Simulation summary

When tris(methylcyclopentadienyl)yttrium adsorbed on a full inhibitor layer of butanethiol (bound by BuSH + OH* → C4H9S* + H2O; 3.3 per nm²), less one molecule per cell, on amorphous HfO2 with 6.7 OH per 100 Å² of surface (lateral cell area: 1.19 nm²) is calculated with r2SCAN+rVV10 (remark: one patch of a glass that a learned potential made), the shortest Y–O distance between the molecule and the surface (Y in the molecule, O in the surface) is 2.46 Å, the height of the precursor Y atom above the topmost heavy atom of the undisturbed layer is 0.4 Å and the net Bader charge on the adsorbed molecule is -0.01 e.
We ran transition-state theory on r2SCAN+rVV10 on the reaction [C11H26NSi]* + HfCp(NMe2)3 → NMe2* + [C11H26NSi]Hf(C5H5)(NMe2)2* (HfCp(NMe2)3 = (cyclopentadienyl)tris(dimethylamido)hafnium) at a full inhibitor layer of (dimethylamino)dimethyl(octyl)silane (bound by SiMe2(nOct)(NMe2) → SiC11H26N* + CH3*; 1.3 per nm²) on bare W(110) (1.48 nm² cell, gas at 10 Pa) (remark: not checked against measurements; from a constrained structure, not a true saddle; with estimated vibrations) and found that its base-10 logarithm of the Arrhenius A factor for reaction from the adsorbed precursor state in s⁻¹ at 250 °C is 8.2 and its log k (base 10, k in s⁻¹) for the surface reaction from the adsorbed state at 250 °C is -32.7.
We ran transition-state theory on optB88-vdW//r2SCAN+rVV10 on the reaction [C12H28NSi]* + Ru(EtCp)2 → EtCp* + [C12H28NSi]Ru(EtCp)* (Ru(EtCp)2 = bis(ethylcyclopentadienyl)ruthenium) at a full inhibitor layer of (dimethylamino)dimethyl(octyl)silane (bound by SiMe2(nOct)(NMe2) → SiC12H28N* + ½ H2; 1.1 per nm²), less one molecule per cell, on bare TiN(100) slab (1.78 nm² surface unit cell, gas-phase pressure of 10 Pa) (remark: not checked against measurements; from a constrained structure, not a true saddle; its electronic state is in doubt; the final products' energy is unknown; with estimated vibrations) and found that its common logarithm of the net per-site reaction rate in s⁻¹ at 150 °C, competition from other reactions ignored is -46.6, its common logarithm of the net per-site reaction rate in s⁻¹ at 250 °C, competition from other reactions ignored is -36.8 and its common logarithm of the net per-site reaction rate in s⁻¹ at 350 °C, competition from other reactions ignored is -31.0.
We ran rev-vdW-DF2//r2SCAN+rVV10 on the reaction [C3H3N2]* + Ru(tmm)(CO)3 → [C3H3N2]Ru(tmm)(CO)2* + CO (Ru(tmm)(CO)3 = tricarbonyl(trimethylenemethane)ruthenium) at a full inhibitor layer of imidazole (bound by imidazole → C3H3N2* + ½ H2; 4.4 per nm²) on Ru(0001) (clean surface) (lateral cell area: 1.57 nm²) (remark: not checked against measurements; a spectator ligand has slipped on or left its metal; an unconfirmed saddle; the top may be a constrained point on the way into the layer) and found that its transition-state energy relative to the separated reactants is 0.98 eV and its Ea from the adsorbed state is 1.56 eV.